First-principles data

Crystal	Symmetry	Case	Theory	Density of states within about 0.2 eV of the Fermi level [states/eV per atom]
(11$\bar{2}$0) trigonal SnAuNiSb surface	P3m1	8.2-Å-thick slab	HSE	0.438
(001) orthorhombic Sc$_{3}$GeS$_{2}$ surface	Immm	5.6-Å-thick slab	HSE	0.404